First-principles data

- TiCoAl$_{5}$ (P4/mmm, no. 123): DFT-PBEsol volume per atom 15.0 Å³/atom
- ZnCuSn$_{2}$O$_{6}$ (R3, no. 146): DFT-PBEsol volume per atom 11.4 Å³/atom
- YAgTeS (Cmm2, no. 35): DFT-r2SCAN volume per atom 25.4 Å³/atom
- Re$_2$S$_3$Se (P-1): rev-vdW-DF2 volume per atom 19.1 Å³/atom
- CoCu3 (C2/m): DFT-PBEsol volume per atom 11.1 Å³/atom
- InAlSe$_{3}$ (Cmc2$_{1}$, no. 36): rev-vdW-DF2 volume per atom 26.0 Å³/atom
- Co$_{5}$RhNi$_{5}$ (P1, no. 1): MACE-MPA-0 (machine-learned potential) volume per atom 11.3 Å³/atom
- Ga$_{5}$Al$_{2}$N$_{5}$P$_{2}$ (Cm, no. 8): DFT-r2SCAN volume per atom 13.3 Å³/atom